Simulation summary

r2SCAN+rVV10 gives an N atom (bonded to 2 C and Hf, and to Hf of the surface; one of 2 alike) of intact adsorbed Hf(NEtMe)4 on bare m-HfO2(-111) surface (coverage 0.76 per nm²) an internuclear distance of the nitrogen-carbon bond of 1.47 angstrom, an internuclear distance of the nitrogen-hafnium bond of 2.24 angstrom, a bond length between adsorbate N and surface Hf of 2.30 angstrom and a height h above the top non-H atom of the adsorbate-free slab of 1.4 angstrom.
r2SCAN+rVV10 predicts that an N atom (bonded to 2 C and Si, and to Al of the surface; one of 2 alike) of intact adsorbed SiH(NMe2)3 on bare α-Al2O3(0001) (coverage 0.73 per nm²) has an internuclear distance of the nitrogen-carbon bond of 1.50 angstrom, an internuclear distance of the nitrogen-silicon bond of 1.85 angstrom, a bond length between adsorbate N and surface Al of 2.02 angstrom and a height h above the top non-H atom of the adsorbate-free slab of 2.3 angstrom.
r2SCAN+rVV10 predicts that an N atom (in C2H8NSi; bonded to 2 C and Si, and to Mo of the surface) of reacted SiH3(NMe2) (split into C2H8NSi (on Mo and O) and H (on Mo)) on Mo(110)-(2×1) with 0.5 ML of O in threefold hollow sites (coverage 0.89 per nm²) (remark: other products may be lower) has an internuclear distance of the nitrogen-carbon bond of 1.48 angstrom, an internuclear distance of the nitrogen-silicon bond of 1.76 angstrom, a bond length between adsorbate N and surface Mo of 2.63 angstrom and a height h above the top non-H atom of the adsorbate-free slab of 1.5 angstrom.
r2SCAN+rVV10 predicts that an N atom (in C4H10N; bonded to 2 C, and to Si and Ti of the surface) of reacted Ta(NtBu)(NEt2)3 (split into C12H29N3Ta (on Si and Ti) and C4H10N (on Si and Ti)) on bare C54-TiSi2(001) (coverage 0.64 per nm²) (remark: the thin slab distorts; the surface is metastable, as it has a lower form; other products may be lower) has an internuclear distance of the nitrogen-carbon bond of 1.48 angstrom, a bond length between adsorbate N and surface Si of 1.87 angstrom, a bond length between adsorbate N and surface Ti of 2.35 angstrom and a height h above the top non-H atom of the adsorbate-free slab of 1.6 angstrom.
r2SCAN+rVV10 predicts that an N atom (in C6H19HfN4; bonded to 2 C and Hf; one of 2 alike) of the adsorbed product of the step O-Hf(NEtMe)3* + N2H4 → O-Hf(NEtMe)2(NHNH2)* + HNEtMe (earlier: Hf(NEtMe)4 binds at O-H and loses NEtMe as HNEtMe) on hydroxylated α-cristobalite SiO2(101) (single silanols, 4.9 OH/nm²) (coverage 0.61 per nm²) (remark: the product may have lower forms) has an internuclear distance of the nitrogen-carbon bond of 1.45 angstrom, an internuclear distance of the nitrogen-hafnium bond of 2.03 angstrom and a height h above the top non-H atom of the adsorbate-free slab of 2.3 angstrom.
r2SCAN+rVV10 gives an N atom (in C6H16HfN2; bonded to 2 C and Hf; one of 2 alike) of the adsorbed product of the step N-H* + N-Hf(NEtMe)3* → (N)2Hf(NEtMe)2* + HNEtMe (earlier: Hf(NEtMe)4 binds at N-H and loses NEtMe as HNEtMe) on NH2/NH-terminated β-Si3N4(0001) with 6.0 NH2 nm⁻² and 6.0 NH nm⁻² (coverage 0.67 per nm²) (remark: the product may have lower forms) an internuclear distance of the nitrogen-carbon bond of 1.45 angstrom, an internuclear distance of the nitrogen-hafnium bond of 2.05 angstrom and a height h above the top non-H atom of the adsorbate-free slab of 2.3 angstrom.
r2SCAN+rVV10 predicts that an N atom (in C8H25HfN4; bonded to 2 C and Hf; accepting an H bond from O; one of 2 alike) of reacted Hf(NMe2)4 (turned into C8H25HfN4 (with H from the slab, on O)) on 4H-SiC(0001) surface whose top silicon atoms each carry one chemisorbed OH (coverage 1.02 per nm²) (remark: an idealized termination; other products may be lower) has an internuclear distance of the nitrogen-carbon bond of 1.46 angstrom, an internuclear distance of the nitrogen-hafnium bond of 2.08 angstrom, a length of the hydrogen bond accepted from oxygen, measured between H and the acceptor of 1.93 angstrom and a height h above the top non-H atom of the adsorbate-free slab of 2.4 angstrom.